DFT results

compound & symmetry & theory & remark & ΔEf [eV/atom] \\
\hline
Au3AgSn4 & R3, no. 146 & DFT (LDA) & - & -0.12 \\
ordered Y3Sc0.5Ga0.5N4 & P2/m, no. 10 & MACE-MPA-0 (machine-learned potential) & - & -1.48 \\
PbBi2O6 & P-31m, no. 162 & rSCAN & doubtful: it includes the strain energy of another functional's geometry & -1.03 \\
Hf2ZrCo3 & P4/mmm, no. 123 & DFT-HSE06 & doubtful: it includes the strain energy of another functional's geometry & -0.48 \\
ordered Cd0.2Hg0.8S0.2Te0.8 & Imm2, no. 44 & PBEsol+D3(BJ) & doubtful: it includes the strain energy of another functional's geometry & -0.12 \\
ordered Cd0.2Hg0.6Zn0.2Te & R3m, no. 160 & vdW-DF2 & - & -0.16 \\
Ru2PtAgAl6 & Amm2, no. 38 & DFT (LDA) & doubtful: it includes the strain energy of another functional's geometry & -0.60 \\
Sn3Bi & I-42d & DFT-HSE06 & doubtful: it includes the strain energy of another functional's geometry & 0.11 \\
Ca2PdAu3In2 & P3m1, no. 156 & optB88-vdW & doubtful: it includes the strain energy of another functional's geometry & -0.68 \\
Al7PSb6 & I-4m2, no. 119 & SCAN & doubtful: it includes the strain energy of another functional's geometry & -0.25 \\
Sm2O2Se & P-3m1, no. 164 & DFT-PBEsol & - & -2.80 \\
AuHSe & P-1 & RPA@r2SCAN & doubtful: it includes the strain energy of another functional's geometry & 0.18 \\
ordered Mg0.5Zn0.5S0.75Se0.25 & R3m, no. 160 & DFT-r2SCAN & - & -1.27 \\
Ni2TaAl & P4/mmm, no. 123 & rSCAN & - & -0.44 \\
TlUF6 & R-3, no. 148 & DFT-r2SCAN & - & -3.41 \\
Cs2PbF2I4 & I4/mmm, no. 139 & PET-MAD-S 1.6 (machine-learned potential) & - & -1.58 \\
VW & R-3m, no. 166 & MACE-MPA-0 (machine-learned potential) & - & 0.29 \\
Co3Ru2 & P4/mmm, no. 123 & DFT-r2SCAN & - & 0.20 \\
Ca2MgSbBi & Cmc2_1, no. 36 & MACE-MPA-0 (machine-learned potential) & - & -0.81 \\
AuSnCo6In4 & P3m1, no. 156 & vdW-DF2 & doubtful: it includes the strain energy of another functional's geometry & 0.33 \\
AuSbTe2 & Amm2 & DFT-HSE06 & doubtful: it includes the strain energy of another functional's geometry & -0.03 \\
TiSn3TeS7 & Pm, no. 6 & MACE-MPA-0 (machine-learned potential) & doubtful: it includes the strain energy of another functional's geometry & -0.53 \\
Fe2Co7 & P-62m, no. 189 & DFT-r2SCAN & - & 0.04 \\
CrVNbN3 & I4mm, no. 107 & DFT-PBEsol & doubtful & -0.96 \\